DFT results

ScNaInHg (No. 129) by PW91 -> density of states within about 0.2 eV of the Fermi level 0.564 states/eV per atom
Fe3Au3O8 (No. 155), (0001) plane strained biaxially by -2% by CHGNet 0.3.0 (machine-learned potential) -> energy relative to the unstrained cell 2.723 meV/atom, mean in-plane stress, positive in tension -1.553 GPa
ScSbSe2Te, isolated sheet, strained +0.5% along both in-plane axes by rSCAN -> energy relative to the unstrained cell 0.409 meV/atom, mean in-plane stress, positive in tension 0.508 N/m
WMoSe2Te2 (No. 187), +1% biaxial strain in (0001), no Poisson relaxation by rev-vdW-DF2 -> mean electron mass 0.46 m_e
mercurous chloride (No. 139) by rev-vdW-DF2 -> computed smallest direct gap 2.837 eV
CoPd2NiGe4 (No. 6), (001) plane strained biaxially by +1% by MACE-MPA-0 (machine-learned potential) -> volume 15 Å³/atom
CdZn3Se2Te2 (Pm), at 1.5 GPa by r²SCAN+D4 (remark: doubtful) -> hole mass (harmonic mean over directions) 0.473 m_e
ZrWN2 (No. 166), pressure: 10 GPa by rSCAN -> density of states within about 0.2 eV of the Fermi level 0.430 states/eV per atom, mean Fermi velocity 6.335 10⁵ m/s
SbFeO3 (R3c) by PBE+U -> computed band gap 2.2 eV
TiNb2N3 (No. 139) by PBE (remark: without LO-TO splitting) -> top optical phonon 562 cm-1
CdSnGe2O7 (No. 5) by MACE-MPA-0 (machine-learned potential) -> volume 13 Å³/atom
Li3Cu3PAs (No. 156), uniaxial strain ∥ [1-100]: +2%, transverse dimensions constant by RPBE -> density of states within about 0.2 eV of the Fermi level 0.054 states/eV per atom
CuNi2S4 (No. 227) by WC -> density of states within about 0.4 eV of the Fermi level 0.592 states/eV per atom
TaSTe (No. 187), constrained to the ReSTe lattice by PBE+D3(BJ) -> density of states within about 0.2 eV of the Fermi level 0.934 states/eV per atom
Cu3Zn3P4 (No. 215) by PET-OMAD-S (machine-learned potential) -> volume 16 Å³/atom
Pb8S3Se5 (No. 6), (001) plane strained biaxially by +0.8% by mBJ (remark: doubtful) -> hole mass (harmonic mean over directions) 0.190 m_e